Crystal  System  Method  Remark  Core-level C 1s binding energy (from the vacuum level of the adsorbate-free surface, calibrated to one measured line) [eV]
amorphous SiO2 terminated with 2.1 OSiMe3 and 2.1 OH per nm²  C atom (in C11H20O2; bonded to 3 H and C; one of 6 alike) of reacted 2,2,6,6-tetramethyl-3,5-heptanedione (enol) (turned into C12H23O2 (with CH3 from the slab, on Si)), 0.69 nm⁻² coverage  HSE06 ΔSCF on r²SCAN+rVV10 geometries  its lab check passed, but had no case like this; one small patch, and a learned potential made the glass; the surface is metastable, as it has a lower form; other products may be lower  289.41